1. AlGaB$_{2}$P$_{4}$ in P$\bar{4}$2m: PBE (remark: doubtful: the cell and its end members may not have kept one structure) energy of mixing from AlGa3P4 and AlB3P4 in the P-43m structure 76.88 meV/atom